Simulation summary

compound, symmetry, system, functional, remark, common logarithm of the equilibrium Ar-to-host atom ratio in solid solution at 100 °C, common logarithm of the equilibrium Ar-to-host atom ratio in solid solution at 400 °C, common logarithm of the equilibrium Ar-to-host atom ratio in solid solution at 800 °C
hexagonal Ru, "P63/mmc, no. 194", "Ar interstitial, at 1 bar Ar, assuming no compound formation", PBEsol on rescaled r2SCAN geometries, "not checked against measurements; the small cell strains the interstitial, raising its energy", -193.7, -110.6, -72.1